Calculated properties

| formula | symmetry | system | functional | remark | E_form [eV] |
|---|---|---|---|---|---|
| trigonal Mg-Au-Ag compound Mg₄Au₂Ag₃ | P3̄m1, No. 164 | neutral Au monovacancy (V(Au)), 36 atoms per supercell, pure elements as reference | vdW-DF-cx | doubtful: it includes the strain energy of another functional's geometry | 1.8 |
| cubic niobium silicide NbSi | P2₁3, No. 198 | neutral H interstitial (Hᵢ), 32-site supercell, μ_Si at the Si-rich limit | PET-OMAD-S (machine-learned potential) | - | -0.2 |
| monoclinic strontium calcium tin telluride Sr₂CaSnTe₄ | P2/m, No. 10 | neutral Sr monovacancy (V(Sr)) (site 2 of 2), 32 atoms per supercell, pure elements as reference | r2SCAN+rVV10 | - | 5.9 |
| Ta2W2SSe7 | Pm | neutral Cu interstitial, 24-atom cell, from the pure elements | r2SCAN+rVV10 | - | -0.2 |
| CsCl-type osmium monosilicide | - | neutral Si monovacancy (V(Si)), 32-site supercell, μ_Si at the Si-rich limit | PET-OMAD-S (machine-learned potential) | - | 1.7 |
| cubic zirconium cobalt germanide Zr₄Co₇Ge₆ | Im3̄m, No. 229 | neutral Zr monovacancy (V(Zr)), 34 atoms per supercell, pure elements as reference | GGA-PBEsol | - | 3.7 |
| BaMg4In8 | C2/m | neutral In interstitial, 26-atom cell, from the pure elements | GGA-PBEsol | doubtful | 1.4 |
| tetragonal lanthanum platinum antimonide LaPt₃Sb | I4mm, No. 107 | neutral native Sb interstitial (Sbᵢ), 25 atoms per supercell, pure elements as reference | r2SCAN meta-GGA | doubtful: the cell, or its vacuum, may be too small for this result | 1.2 |
| hexagonal Zr₅Ge₃O | P6₃/mcm, No. 193 | neutral O monovacancy (V(O)), 36 atoms per supercell, pure elements as reference | r2SCAN+D3(BJ)-ATM | - | 5.4 |
| rhombohedral Ti₅Al₂CN₂ | R3̄m, No. 166 | neutral Ti monovacancy (V(Ti)) (next to 3 C), 40 atoms per supercell, pure elements as reference | GGA-PBEsol | - | 5.9 |
| cubic ordered W₀.₇₅Mo₀.₂₅ | Fm3̄m, No. 225 | neutral W monovacancy (V(W)) (next to 4 Mo and 4 W), 32-site supercell, μ_Mo at the Mo-rich limit | HSE06 hybrid DFT | doubtful: it includes the strain energy of another functional's geometry | 4.0 |
| langasite-type Ca₃Al₃Si₂TaO₁₄ | - | neutral O monovacancy (V(O)) (next to 1 Al and 1 Si), 46 atoms per supercell, pure elements as reference | r2SCAN meta-GGA | - | 6.2 |
| monoclinic ordered In₀.₄Ga₀.₆N | Cm, No. 8 | neutral native N interstitial (Nᵢ), 30 atoms per supercell, pure elements as reference | GGA-PBEsol | doubtful: it relaxed to a cell whose proportions differ from the given one's by over 8% | 3.4 |
| Y8InSn5 | I-4 | neutral Y-on-Sn antisite (site 2 of 2), 28-atom cell, from the pure elements | GGA-PBEsol | - | 3.3 |
| trigonal VInSbF₆ | P3, No. 143 | neutral F monovacancy (v(F)) (2-fold site), 27 atoms per supercell, pure elements as reference | r2SCAN meta-GGA | doubtful: it includes the strain energy of another functional's geometry | 4.3 |
| tetragonal platinum germanide Pt₂Ge | I4/mmm, No. 139 | neutral O interstitial (Oᵢ), 24-site supercell, μ_Ge at the Ge-rich limit | GGA-PBEsol | - | 0.9 |
| monoclinic lanthanum platinum germanide La₃Pt₄Ge₂ | C2/m, No. 12 | neutral La monovacancy (V(La)) (site 1 of 2), 27 atoms per supercell, pure elements as reference | BLYP | doubtful: it includes the strain energy of another functional's geometry | 3.3 |
| rhombohedral CdAl₄P₄Se | R3m, No. 160 | neutral P monovacancy (V(P)) (site 2 of 4), 40 atoms per supercell, pure elements as reference | SOGGA | - | 3.8 |
| hexagonal tungsten molybdenum tin sulfide WMo₂SnS₈ | P6̄m2, No. 187 | neutral S monovacancy (V(S)) (site 3 of 4), 48 atoms per supercell, pure elements as reference | rVV10 | - | 3.4 |
| monoclinic ordered WS₀.₂₅Te₁.₇₅ | Pm, No. 6 | neutral W monovacancy (V(W)) (site 3 of 4), 24 atoms per supercell, pure elements as reference | r2SCAN+rVV10+SOC | doubtful: it includes the strain energy of another functional's geometry | 2.6 |
| tetragonal Ba-Sr-Ir compound Ba₄Sr₅Ir | I4/mmm, No. 139 | neutral Sr monovacancy (V(Sr)) (14-fold site), 30 atoms per supercell, pure elements as reference | r2SCAN+SOC | doubtful: it includes the strain energy of another functional's geometry | 1.4 |
| orthorhombic Ca-Ag-Ga compound Ca₆AgGa₅ | Cmmm, No. 65 | neutral Ca monovacancy (V(Ca)) (next to 2 Ag and 6 Ga), 36 atoms per supercell, pure elements as reference | r2SCAN+rVV10 | doubtful | 2.0 |
| monoclinic ordered CdS₀.₃₇₅Se₀.₃₇₅Te₀.₂₅ | Pm, No. 6 | neutral H interstitial (Hᵢ), 32 atoms per supercell, pure elements as reference | r2SCAN+rVV10 | doubtful: it includes the strain energy of another functional's geometry | 1.7 |
| Zr2TiMo3N6 | P312 | neutral Mo vacancy (site 1 of 3), 36-atom cell, from the pure elements | HSE06 hybrid DFT | doubtful: it includes the strain energy of another functional's geometry | 1.6 |